Within r2SCAN+rVV10, orthorhombic K3TaTe2Se2 [Fmm2] is found to have a shear elastic modulus of 6 GPa and a Young's modulus of elasticity of 17 GPa.

monoclinic ZnWO4 (zinc tungsten oxide) [P2/c] was studied in HSEsol, where its computed band gap equals 4.5 eV.

Within r2SCAN, GdOF [R-3m] is found to have a shear elastic modulus of 65 GPa and a Young's modulus of elasticity of 169 GPa.

When BaO (Fm-3m) is measured, the smallest direct gap is 3.98 eV (NaCl type, single crystal, 2 K, direct gap at X point). Within G0W0 from r2SCAN, NaCl-type BaO (start: r²SCAN) is found to have a minimum direct G0W0 band gap (r2SCAN starting point) of 3.85 eV and a G₀W₀/r²SCAN gap difference E_g(direct) − E_g(fundamental) of 0.00 eV.

Within r2SCAN, the (20-21) surface plane of hexagonal Zr2HgN (zirconium mercury nitride) [P63/mmc] is found to have a surface energy of 1.7 J m⁻².

Within HSE06+D3, orthorhombic Ge3Se2S [Pnma] is found to have a volume of 23 Å^3/atom.

the monoclinic Hf4ON (10-1) surface [P21/c] was studied in r2SCAN+rVV10, where its work function φ equals 4.0 eV.

monoclinic LuMoO4 (lutetium molybdenum oxide) [C2/c] was studied in r2SCAN, where its bulk modulus B equals 174 GPa.